Mo(110)-(2×1)-O (0.5 ML, threefold hollow sites), tricarbonyl(trimethylenemethane)ruthenium adsorbed on a full inhibitor layer of butanethiol (bound by BuSH → C4H9S* + ½ H2; 5.0 per nm²), less one molecule per cell,, 1.82 nm² supercell, gas pressure 10 Pa / transition-state theory on r2SCAN+rVV10 (remark: not checked against measurements; the reference layer relaxed to a lower form; with estimated vibrations) / base-10 logarithm of the equilibrium fractional coverage of the intact adsorbate at 250 °C, without reactions: -9.9
bare (0001) face of ruthenium, reaction Ru(EtCp)2 → C14H17Ru* + H* (by C-H scission; Ru(EtCp)2 = bis(ethylcyclopentadienyl)ruthenium) at a full inhibitor layer of butyl(dimethylamino)dimethylsilane (bound by SiMe2(nBu)(NMe2) → SiC8H20N* + ½ H2; 1.9 per nm²), surface cell area 1.57 nm² / optB88-vdW//r2SCAN+rVV10 (remark: not checked against measurements; an unconfirmed saddle; the inhibitors move aside, over an unknown barrier) / energy of the transition state with respect to the separated reactants: 0.30 eV / energy barrier with respect to the adsorbed state: 1.40 eV / change in transition-state energy on inhibition, inhibited minus uninhibited, most favourable site on each surface: 1.97 eV
amorphous MoO3 with 4.1 OH per nm² (a model of molybdenum's native oxide), carrying the product of O-H* + MoCl5 → O-MoCl4* + HCl (with that O pulled off the surface), reaction MoOCl4* + H2 → MoHCl4(OH)*, surface cell area 1.46 nm² / HSE06-D3(BJ)//r2SCAN+rVV10 (remark: not checked against measurements; one patch of a glass that a learned potential made; the precursor's own reaction is doubtful) / ΔE, separated reactants → adsorbed products: 0.80 eV
a-Si3N4 surface bearing 4.3 NH2 groups and 4.3 NH groups per nm², reaction C9H22NO3Si* → C9H20O3Si + NH2* at a full inhibitor layer of (3-aminopropyl)triethoxysilane (bound by APTES → SiC9H22NO3* + H*; 1.7 per nm²), surface cell area 1.16 nm² / r2SCAN+rVV10 (remark: its edge-sharing tetrahedra may be unusually reactive; one patch of a glass that a learned potential made; the slab has a lower form) / d(H–N) of the new bond in the product: 1.01 Å
amorphous Al2O3 with 7.2 OH per nm², reaction [C6H5O3P]H* + MoCl5 → [C6H5O3P]MoCl4* + HCl at a full inhibitor layer of phenylphosphonic acid (bound by PhPO3H2 + OH* → PC6H6O3* + H2O; 3.6 per nm²), 1.11 nm² cell, gas at 10 Pa / transition-state theory on rev-vdW-DF2//r2SCAN+rVV10 (remark: not checked against measurements; one patch of a glass that a learned potential made; the slab has a lower form; with estimated vibrations) / Arrhenius activation energy Ea with the adsorbed state as initial state, T = 400 °C: 2.10 eV / log10 k_fwd (k_fwd in s⁻¹, adsorbed reactant) at 400 °C: -5.4 / log10 of the reaction probability at 400 °C: -16.8
a-HfO2 with an OH site density of 6.7 sites/nm², reaction O-H* + HfCl4 → O-HfCl3* + HCl at a full inhibitor layer of 1,2,4-triazole (bound by triazole + OH* → C2H2N3* + H2O; 4.2 per nm²), less one molecule per cell,, surface cell area 1.19 nm² / optB88-vdW//r2SCAN+rVV10 (remark: not checked against measurements; one patch of a glass that a learned potential made; other bonds change too) / energy of the separated products relative to the separated reactants: -0.61 eV
hydroxylated (0001) surface of hexagonal La2O3 with 10.0 OH groups per nm², reaction MoCl5 → MoCl4* + Cl* at a full inhibitor layer of aniline (bound by aniline + OH* → C6H6N* + H2O; 3.3 per nm²), surface cell area 1.20 nm² / r2SCAN+rVV10 (remark: not checked against measurements; a surface atom is drawn up, over an unknown barrier; other bonds change too; the inhibitors move aside, over an unknown barrier; the slab has a lower form; the surface has many forms, and lower ones may exist) / ΔE, separated reactants → adsorbed products: -0.85 eV
TiN(111), with a full layer of O in the places of the next N, and H on one O in three, carrying the product of Ru(chd)(CO)3 → Ru(chd)(CO)2* + CO, reaction Ru(chd)(CO)2* + H2 → RuH(CO)2(chd·H)* (and then RuC8H10O2 leaves to the gas), 0.93 nm² supercell, gas pressure 10 Pa / transition-state theory on r2SCAN+rVV10 (remark: not checked against measurements; a higher saddle may lie on the way; an unconfirmed saddle; from a constrained structure, not a true saddle) / log10 of the forward prefactor in s⁻¹ at 250 °C, with the adsorbed state as the initial state: 11.9 / log10 k_fwd (k_fwd in s⁻¹, adsorbed reactant) at 250 °C: 6.3
amorphous Ta2O5 with 4.7 OH per nm², reaction MoCp2H2 → MoH(C5H5)2* + H* (MoCp2H2 = bis(cyclopentadienyl)dihydridomolybdenum), 1.27 nm² cell / rev-vdW-DF2//r2SCAN+rVV10 (remark: not checked against measurements; one patch of a glass that a learned potential made; the slab has a lower form) / ΔE, separated reactants → adsorbed products: -0.09 eV
a-SiO2 with an OH site density of 4.1 sites/nm², reaction [C8H17O3P]H* + Hf(NMe2)4 → [C8H17O3P]Hf(NMe2)3* + HNMe2 (Hf(NMe2)4 = tetrakis(dimethylamido)hafnium) at a full inhibitor layer of octylphosphonic acid (bound by OctPO3H2 + OH* → PC8H18O3* + H2O; 4.1 per nm²), 1.45 nm² supercell, gas pressure 10 Pa / transition-state theory on rev-vdW-DF2//r2SCAN+rVV10 (remark: not checked against measurements; a product has no bond to the surface, and might desorb; one patch of a glass that a learned potential made; other bonds change too; the slab has a lower form; with estimated vibrations) / common logarithm of the net per-site reaction rate in s⁻¹ at 150 °C, competition from other reactions ignored: -24.4 / common logarithm of the net per-site reaction rate in s⁻¹ at 250 °C, competition from other reactions ignored: -20.8 / common logarithm of the net per-site reaction rate in s⁻¹ at 350 °C, competition from other reactions ignored: -18.3
OH/H-terminated Si(100)-(2×1) (one of each per dimer, all OH on the same side of the dimer row), reaction Si-H* + Ru(dmbd)(CO)3 → Si-Ru(CO)3(dmbd·H)* (Ru(dmbd)(CO)3 = tricarbonyl(2,3-dimethylbutadiene)ruthenium), 1.18 nm² supercell, gas pressure 10 Pa / transition-state theory on HSE06-D3(BJ)//r2SCAN+rVV10 (remark: r2SCAN+rVV10 missed its lab check on sticking probabilities; the product can fall back, so it assumes a further step that takes 1 s; the saddle may be that of another motion; with estimated vibrations) / common logarithm of the net per-site reaction rate in s⁻¹ at 150 °C, competition from other reactions ignored: -10.6 / common logarithm of the net per-site reaction rate in s⁻¹ at 250 °C, competition from other reactions ignored: -10.6 / common logarithm of the net per-site reaction rate in s⁻¹ at 350 °C, competition from other reactions ignored: -11.3 / common logarithm of the net per-site reaction rate in s⁻¹ at 450 °C, competition from other reactions ignored: -11.8
bare Co(0001), tetrakis(ethylmethylamido)hafnium adsorbed, 1.47 nm² cell / transition-state theory on optB88-vdW//r2SCAN+rVV10 (remark: not checked against measurements) / Arrhenius Ea for molecular desorption at 250 °C: 2.20 eV / log10[k_des,mol (s⁻¹)] at 150 °C: -2.7 / log10[k_des,mol (s⁻¹)] at 250 °C: 2.4 / log10[k_des,mol (s⁻¹)] at 350 °C: 5.7 / log10[k_des,mol (s⁻¹)] at 450 °C: 8.2